rhombohedral NaCoOTe (space group R3m) by SevenNet-l3i5 (machine-learned potential) => elastic stiffness coefficient c44 17.48 GPa, Hill-averaged Poisson ratio 0.388, longitudinal sound velocity vl (polycrystalline) 3.558 km s⁻¹, aggregate shear-wave velocity VS 1.524 km s⁻¹, ΘD (elastic) 199.0 K
Ti2Cl3Br3, sheet by GGA-PBE => max. atomic spin moment ms 0.794 μB
Cd4SSeTe2 (space group R3m), neutral Cd interstitial, 32-atom cell by GGA-PBEsol (remark: doubtful) => total magnetic moment per cell 0.197 μB, max. atomic spin moment ms 0.041 μB
hexagonal MoRu(112̄0) surface (space group P6̄m2), film thickness 4.1 Å by r²SCAN => avg. NN distance rNN 2.511 Å, slab thickness between the outermost nuclei 2.512 Å, shortest nearest-neighbor distance 2.461 Å
trigonal Sn₂GeSe₆ (space group P3̄1m), sheet, 1L by LDA => CBM depth below vacuum 5.7 eV
wurtzite indium(III) arsenide(101̄0) surface (space group P6₃mc), film thickness 11.2 Å by r2SCAN+rVV10 => valence band maximum below the vacuum level 5.1 eV [experiment: InAs (F-43m): ionisation energy = 5.31 eV (photothreshold)]
trigonal MgCd₂S₂Se(112̄0) surface (space group P3m1), film thickness 6.3 Å by PET-OMat-S (machine-learned potential) => surface energy σ 0.4 J/m2
L12 Fe₃Ni by PET-OMat-S (machine-learned potential) => ΔEf 0.1 eV atom⁻¹